r2SCAN ΔSCF on r2SCAN+rVV10 geometries predicts that an N atom (bonded to 2 C and Zr; accepting an H bond from O; one of 2 alike) of intact adsorbed ZrCp(NMe2)3 on hydroxylated monoclinic HfO2(-111), with 2.3 terminal OH and 2.3 bridging OH per nm² (coverage 0.76 per nm²) (remark: not checked against measurements) has a N 1s core-level shift (CLS) vs. gas-phase CpZr(NMe2)3 N bonded to 2 C and Zr, mean of 3 alike atoms of 0.32 eV, an initial-state part of the N 1s shift (relative to N bonded to 2 C and Zr in gaseous ZrCp(NMe2)3, a mean over 3 such atoms) of 1.31 eV and a final-state (screening) part of the N 1s shift (relative to N bonded to 2 C and Zr in gaseous ZrCp(NMe2)3, a mean over 3 such atoms) of -0.99 eV.
harmonic transition-state theory on r2SCAN+rVV10//rev-vdW-DF2 gives Ni(iPr-amd)2* → Ni(CH3CH(CH2)NC(CH3)NCH(CH3)CH3)(iPr-amd)* + H* on Al/Ni-terminated NiAl(110) precovered with 3.0 C2H5 per 100 Å² (1.64 nm² cell, iPr-amd: N,N'-diisopropylacetamidinate) (remark: the same calculation in rev-vdW-DF2 missed its lab check on clean surfaces' barriers; the surface itself rearranges; may be too fast, as any rise to the separated fragments isn't counted) a log10 of the forward rate constant in s⁻¹ at 200 °C of -2.6, a log10 of the forward rate constant in s⁻¹ at 300 °C of 0.1 and a log10 of the forward rate constant in s⁻¹ at 400 °C of 2.0.
PBEsol ΔSCF on r2SCAN+rVV10 geometries gives a Si atom (in C4H13N2Si; bonded to H and 2 N, and to N of the surface) of reacted SiH(NMe2)3 (split into C4H13N2Si (on Ga and N) and C2H6N (on Ga)) on clean GaN(10-10) surface (θ = 1.01 nm⁻²) (remark: not checked against measurements; other products may be lower) a ΔEB(Si 2p3/2) vs. gas-phase SiH(NMe2)3 Si bonded to H and 3 N of 0.31 eV.
DFT (r2SCAN) predicts that a Ga atom (bonded to 4 O; 3.95 Å from the defect) at interstitial H (charge -1; as a hydroxyl; nearest metals Zn at 2.6 Å, Zn at 2.7 Å, Ga at 2.7 Å, In at 2.8 Å and Ga at 2.9 Å) in a-InGaZnO (In:Ga:Zn = 1:3:2) (remark: not checked against measurements; a learned potential made the glass; metals trap two of the electrons, and in HSE06 such forms are almost never as stable as charge +1; without the cell's charged background, about 0.2 eV higher per unit of positive charge; with the core hole its sign may differ) has an initial-state Ga 1s core-level shift (CLS) from the mean Ga binding energy in the defect-free film of -0.04 eV and a Ga 1s BE shift (initial state only, same atom, defective minus pristine) of 0.04 eV.
ωB97X-D3(BJ) predicts that the gas-phase ligand exchange SiHF3 + BH3 → SiH2F2 + BH2F has an entropy of the singlet transition state relative to the separated reactants at 298 K and 1 bar of -142.0 J/(mol K) and a change in zero-point energy on going from the free reactants to the singlet transition state of 15.3 kJ/mol.
PBEsol on HSE06 geometries gives B on Si's site next to Ga on Si's site in 4H-SiC in P63mc (4H polytype, charge -1, spin 1/2, on the hexagonal site of Si and the hexagonal site of Si, about C1 symmetry, nucleus: C with 1 B at 1.82 Å and 3 Si at 1.88 to 1.89 Å, 2.72 Å from the atom with the most spin) an isotropic ¹³C hyperfine coupling constant of 31.9 MHz, a ¹³C anisotropic hyperfine parameter b (A∥ = a + 2b) of 10.0 MHz and a spin density integrated over the atom's Voronoi cell of 0.099 electrons.
r2SCAN ΔSCF on r2SCAN+rVV10 geometries gives an O atom (in HO3Ru; bonded to H and Ru, and to Ge of the surface) of reacted RuO4 (split into GeHO3Ru (with GeH from the slab, on Ge) and O (on Ge)) on H–Ge(100)(2×1) with one Ge–H bond per dimer atom (θ = 0.78 nm⁻²) (remark: its lab check passed, but had no case like this; other products may be lower; less sure, as electrons probably drifted into a level that the hole pulls down) a binding energy Eb of the oxygen 1s level with respect to the vacuum level of the surface without adsorbates (calibrated to one measured line) of 535.95 eV.
r2SCAN+rVV10 predicts that HfO2:Cr (Pca2₁, 12.5% cation-site substitution, 3.12% of O sites vacant for charge balance) (0 GPa, one Hf28Cr4O62 quasirandom supercell, spatially uniform +P to −P switching, tetragonal pathway) (remark: not checked against measurements; the tetragonal structure is distorted) has a ferroelectric switching barrier of 105.6 meV per formula unit, a ΔE between final and initial polarization states, E_final − E_initial, with dopants kept on their original sites of 43.6 meV per formula unit and a spontaneous polarization Ps (half the switched charge along c) of 40.5 μC/cm².
DFT (r2SCAN) predicts that a-In-Ga-Zn-O (In:Ga:Zn = 10:1:1) containing an O_i defect (where, in charge state 0, a peroxide bond joins an O with 2.17 and 2.21 Å bonds to In and an O with 2.16 and 2.24 Å bonds to In, EF at the conduction band bottom, referenced to half the energy of O2) (remark: a learned potential made the glass; not checked against measurements, and a related check on crystals missed; one site in one model) has a defect formation energy, q = -2 of 0.07 eV.
DFT (r2SCAN) predicts that an H atom (of a hydroxyl; nearest O at 1.023 and 1.56 Å; its O has Ga at 1.98 Å (which has 4 O), Zn at 2.05 Å (4 O), In at 2.23 Å (6 O)) at interstitial H (charge +1; as a hydroxyl; nearest metals Zn at 2.4 Å, Ga at 2.5 Å, In at 2.6 Å, In at 2.8 Å and In at 2.9 Å) in a-InGaZnO (In:Ga:Zn = 4:1:1) (remark: such values missed their lab check, which had only other elements; a learned potential made the glass) has a ²H C_Q of 0.143 MHz and an EFG tensor asymmetry of 0.07.
DFT (r2SCAN) gives a Ga atom (bonded to 5 O; 3.86 Å from the defect) at an O vacancy holding one H (charge +1; as H on metal; the missing O was bonded to 1 In and 2 Ga; nearest metals Ga at 1.9 Å, Ga at 1.9 Å, In at 2.4 Å, In at 3.4 Å and Ga at 3.5 Å) in amorphous In-Ga-O with In:Ga = 1:1 (remark: not checked against measurements; a learned potential made the glass; without the cell's charged background, about 0.2 eV higher per unit of positive charge; with the core hole its sign may differ) an initial-state Ga 1s core-level shift (CLS) from the mean Ga binding energy in the defect-free film of 0.51 eV and a Ga 1s BE shift (initial state only, same atom, defective minus pristine) of 0.07 eV.
HISS predicts that Os at the Zn position (Os_Zn) in ZnO (total magnetic moment 1 μB for q = +3 and 0 μB for q = +2) (remark: from an extrapolated curve; such barriers missed their lab check, and real ones can be far lower) has a classical hole trapping barrier from configuration-coordinate potential energy curves, defect charge +2 before capture of 0.04 eV.